A (11-20) slab of MoRu4Co in P-6m2, No. 187 (8.1 Å film) was studied in PBEsol, where its WF equals 4.41 eV.

Within LDA, a (1 1 0) slab of TiPdCuIn in F-43m, No. 216 (6.7 Å film) is found to have a WF of 4.47 eV.